compound	symmetry	method	result
orthorhombic KYZnSe3	Cmcm	r2SCAN+rVV10	mean Bader basin volume (K) 21.5 Å³; mean Bader basin volume (Y) 14.9 Å³; mean Bader basin volume (Zn) 14.1 Å³; mean Bader basin volume (Se) 36.7 Å³
orthorhombic BaMg7Al5	Imm2	r²SCAN	field gradient Vzz (Ba) -1.65 ×10²¹ V/m²; field gradient's asymmetry (Ba) 0.91; quadrupole coupling size (Ba) 9.43 MHz; highest NQR line (Ba) 5.32 MHz
HfTa4Ru5	P4/mmm	r²SCAN	electrons per atom (filled shells, Hf 5d) 2.9; band centre from the Fermi level (filled shells, Hf 5d) -3.24 eV; electrons per atom (filled shells, Ta 5d) 3.8; band centre from the Fermi level (filled shells, Ta 5d) -3.60 eV; electrons per atom (filled shells, Ru 4d) 7.3; band centre from the Fermi level (filled shells, Ru 4d) -3.45 eV
orthorhombic Hf4Fe3Ni	Pmmm	r²SCAN	site moments (Ni) 0.47 μB
orthorhombic PtGeTe	Pbca	r²SCAN	volume 21.3 Å³/atom
orthorhombic In3Ga3Sn8	Immm	r²SCAN	interband ε2 (3 eV) 9.3; interband ε2 (5 eV) 2.3
orthorhombic La2AgIn3	Pmm2	r²SCAN	states at the Fermi level 0.57 per eV per atom
orthorhombic Li2PbTiO4	Pmn2_1	r2SCAN shifted to the HSE06 gap+SOC	refractive index at long wavelengths 2.09; electronic permittivity 4.36; refractive index at 589 nm 2.16; birefringence at long wavelengths 0.037; birefringence at 589 nm 0.041; Abbe number 20